With ωB97M-V/SMD//B3LYP-D4 with no outer waters, we obtain for [SnF(H2O)3]⁺(aq) (distorted seesaw, singlet) a Sn partial atomic charge (IAO) of 1.26 e, a F ligand charge (IAO) of -0.70 e, a mean IAO partial charge on the H₂O ligands of 0.15 e and an IAO charge on the most positive H of 0.439 e.
With ωB97M-V/SMD//B3LYP-D4 with no outer waters, we obtain for [SnCl2(OH)2(H2O)2](aq) (singlet octahedral complex) a Sn partial atomic charge (IAO) of 1.72 e, a mean IAO partial charge on the Cl ligands of -0.49 e, a mean IAO partial charge on the H₂O ligands of 0.18 e, a mean q_IAO per OH ligand of -0.55 e and an IAO charge on the most positive H of 0.445 e.
With ωB97M-V/SMD//B3LYP-D4 with no outer waters, we obtain for Sn(HPO4)(OH)2²⁻ (aq) (trigonal pyramidal, singlet, ligand bound by 1 phosphoryl O, protonated at phosphoryl O; ligand, in any protonation state: phosphate) a Sn partial atomic charge (IAO) of 1.02 e, a Σq_IAO over the HPO4 ligand of -1.77 e, a mean q_IAO per OH ligand of -0.62 e and an IAO charge on the most positive H of 0.378 e.
Calculations on [Sn(C3H2O4)(H2O)2](aq) (distorted seesaw, singlet, ligand bound by 2 carboxyl O; ligand, in any protonation state: malonate) with ωB97M-V/SMD//B3LYP-D4 with no outer waters yield a Sn partial atomic charge (IAO) of 1.18 e, an intrinsic atomic orbital charge on the malonate ligand of -1.44 e, a mean IAO partial charge on the H₂O ligands of 0.13 e and an IAO charge on the most positive H of 0.438 e.